Within r2SCAN+U, monoclinic TlNpBr$_5$ [C2/c, #15] is found to have a minimum neptunium–bromine bond distance d$_{min}$ of 2.71 Å and a minimum thallium–bromine bond distance d$_{min}$ of 3.30 Å.
tetragonal YMg$_3$Cu [I4mm, #107] was studied in r²SCAN, where its minimum magnesium–copper bond distance d$_{min}$ equals 2.59 Å and its minimum yttrium–copper bond distance d$_{min}$ equals 3.07 Å.
Within r2SCAN+U, monoclinic KFeP$_2$O$_7$ (potassium iron(III) pyrophosphate) [P2$_1$/c, #14] is found to have a minimum phosphorus–oxygen bond distance d$_{min}$ of 1.50 Å, a minimum iron–oxygen bond distance d$_{min}$ of 1.95 Å and a minimum potassium–oxygen bond distance d$_{min}$ of 2.74 Å.
Ca5Mg4Zn [P4/mmm] was studied in r²SCAN, where its minimum calcium–zinc bond distance d$_{min}$ equals 3.23 Å and its minimum calcium–magnesium bond distance d$_{min}$ equals 3.42 Å.
Within r²SCAN, cubic MgAgAuIn [F$\bar{4}$3m, #216] is found to have a minimum silver–indium bond distance d$_{min}$ of 2.89 Å and a minimum magnesium–gold bond distance d$_{min}$ of 2.89 Å.
Within r²SCAN, trigonal Rb$_3$Sr(BO$_3$)$_2$ [P$\bar{3}$m1, #164] is found to have a minimum boron–oxygen bond distance d$_{min}$ of 1.37 Å, a minimum strontium–oxygen bond distance d$_{min}$ of 2.51 Å and a minimum rubidium–oxygen bond distance d$_{min}$ of 2.88 Å.
orthorhombic BaTeS$_3$ [Pna2$_1$, #33] was studied in r2SCAN+rVV10, where its minimum tellurium–sulfur bond distance d$_{min}$ equals 2.37 Å and its minimum barium–sulfur bond distance d$_{min}$ equals 3.19 Å.
Within r2SCAN+U+rVV10, AlMoBr7 [Pc] is found to have a minimum aluminum–bromine bond distance d$_{min}$ of 2.24 Å and a minimum molybdenum–bromine bond distance d$_{min}$ of 2.41 Å.
rhombohedral Na$_4$Ac$_3$NpS$_8$ [R$\bar{3}$m, #166] was studied in r2SCAN+rVV10, where its minimum neptunium–sulfur bond distance d$_{min}$ equals 2.86 Å, its minimum actinium–sulfur bond distance d$_{min}$ equals 2.96 Å and its minimum sodium–sulfur bond distance d$_{min}$ equals 2.97 Å.
CuNiGe2O6 [C2/c] was studied in r2SCAN+U, where its minimum germanium–oxygen bond distance d$_{min}$ equals 1.73 Å, its minimum copper–oxygen bond distance d$_{min}$ equals 1.92 Å and its minimum nickel–oxygen bond distance d$_{min}$ equals 2.04 Å.
Within r2SCAN+rVV10, KYSnBr6 [P-31c] is found to have a minimum yttrium–bromine bond distance d$_{min}$ of 2.80 Å, a minimum tin–bromine bond distance d$_{min}$ of 2.97 Å and a minimum potassium–bromine bond distance d$_{min}$ of 3.24 Å.
Ca2Ir3Sn [R-3m] was studied in r²SCAN, where its minimum iridium–tin bond distance d$_{min}$ equals 2.68 Å and its minimum calcium–iridium bond distance d$_{min}$ equals 3.15 Å.
tetragonal TiRhIrGa [I$\bar{4}$m2, #119] was studied in r²SCAN, where its minimum rhodium–gallium bond distance d$_{min}$ equals 2.66 Å, its minimum titanium–iridium bond distance d$_{min}$ equals 2.66 Å and its minimum titanium–rhodium bond distance d$_{min}$ equals 2.66 Å.
trigonal CuNb$_2$CS$_2$ [P3m1, #156] was studied in r²SCAN, where its minimum copper–sulfur bond distance d$_{min}$ equals 2.18 Å and its minimum niobium–carbon bond distance d$_{min}$ equals 2.23 Å.
triclinic PbCrSn$_2$Cl$_8$ [P$\bar{1}$, #2] was studied in r2SCAN+U+rVV10, where its minimum chromium–chlorine bond distance d$_{min}$ equals 2.42 Å, its minimum tin–chlorine bond distance d$_{min}$ equals 2.58 Å and its minimum lead–chlorine bond distance d$_{min}$ equals 2.82 Å.
Within r2SCAN+U, cubic Sr$_6$PuO$_8$ [Fm$\bar{3}$m, #225] is found to have a minimum plutonium–oxygen bond distance d$_{min}$ of 2.25 Å and a minimum strontium–oxygen bond distance d$_{min}$ of 2.57 Å.
monoclinic TaNb$_4$Al [C2/m, #12] was studied in r²SCAN, where its minimum Nb–Nb interatomic distance equals 2.78 Å, its minimum tantalum–niobium bond distance d$_{min}$ equals 2.82 Å and its minimum niobium–aluminum bond distance d$_{min}$ equals 2.84 Å.
RbPt2F11 [Ibam] was studied in r²SCAN, where its minimum platinum–fluorine bond distance d$_{min}$ equals 1.88 Å and its minimum rubidium–fluorine bond distance d$_{min}$ equals 2.92 Å.
Within r2SCAN+U, rhombohedral Ac$_6$PuO$_{12}$ [R$\bar{3}$, #148] is found to have a minimum plutonium–oxygen bond distance d$_{min}$ of 2.10 Å and a minimum actinium–oxygen bond distance d$_{min}$ of 2.44 Å.
monoclinic KBiTe$_2$O$_8$ [C2/c, #15] was studied in r²SCAN, where its minimum tellurium–oxygen bond distance d$_{min}$ equals 1.86 Å, its minimum bismuth–oxygen bond distance d$_{min}$ equals 2.18 Å and its minimum potassium–oxygen bond distance d$_{min}$ equals 2.84 Å.
Within r²SCAN, Zr6NiGe2 [P-62m] is found to have a minimum zirconium–nickel bond distance d$_{min}$ of 2.61 Å and a minimum zirconium–germanium bond distance d$_{min}$ of 2.88 Å.
SrAgGe3 [I4mm] was studied in r²SCAN, where its minimum silver–germanium bond distance d$_{min}$ equals 2.58 Å and its minimum strontium–germanium bond distance d$_{min}$ equals 3.43 Å.
Within r²SCAN, tetragonal LaIr$_4$In$_6$ [I$\bar{4}$2m, #121] is found to have a minimum iridium–indium bond distance d$_{min}$ of 2.62 Å and a minimum lanthanum–iridium bond distance d$_{min}$ of 3.27 Å.
AgAu4Bi [P6/mmm] was studied in r²SCAN, where its minimum Au–Au interatomic distance equals 2.77 Å and its minimum silver–bismuth bond distance d$_{min}$ equals 2.97 Å.
monoclinic BaCuZnP$_2$ [C2/m, #12] was studied in r²SCAN, where its minimum copper–phosphorus bond distance d$_{min}$ equals 2.36 Å, its minimum zinc–phosphorus bond distance d$_{min}$ equals 2.40 Å and its minimum barium–phosphorus bond distance d$_{min}$ equals 3.21 Å.
orthorhombic ZnFe(O$_2$)F$_5$ [Imma, #74] was studied in r2SCAN+U, where its minimum O–O interatomic distance equals 1.20 Å, its minimum iron–fluorine bond distance d$_{min}$ equals 1.93 Å and its minimum zinc–fluorine bond distance d$_{min}$ equals 1.94 Å.
Within r2SCAN+U, orthorhombic Na$_3$CoO$_4$ [Fmm2, #42] is found to have a minimum cobalt–oxygen bond distance d$_{min}$ of 1.74 Å and a minimum sodium–oxygen bond distance d$_{min}$ of 2.23 Å.
CeCoGa5 [P4/mmm] was studied in r²SCAN, where its minimum cobalt–gallium bond distance d$_{min}$ equals 2.48 Å and its minimum cerium–gallium bond distance d$_{min}$ equals 3.01 Å.
MoMnRhGe [F-43m] was studied in r²SCAN, where its minimum manganese–rhodium bond distance d$_{min}$ equals 2.63 Å, its minimum molybdenum–germanium bond distance d$_{min}$ equals 2.63 Å and its minimum molybdenum–manganese bond distance d$_{min}$ equals 2.63 Å.
Within r2SCAN+rVV10, tetragonal In$_2$SnTe$_4$ [I$\bar{4}$, #82] is found to have a minimum indium–tellurium bond distance d$_{min}$ of 2.80 Å and a minimum tin–tellurium bond distance d$_{min}$ of 3.14 Å.
monoclinic PbAuCl$_6$ [C2/m, #12] was studied in r2SCAN+rVV10, where its minimum gold–chlorine bond distance d$_{min}$ equals 2.30 Å and its minimum lead–chlorine bond distance d$_{min}$ equals 2.59 Å.
InRb4AsCl12 [P4/mmm] was studied in r2SCAN+rVV10, where its minimum arsenic–chlorine bond distance d$_{min}$ equals 2.26 Å, its minimum indium–chlorine bond distance d$_{min}$ equals 2.51 Å and its minimum rubidium–chlorine bond distance d$_{min}$ equals 3.36 Å.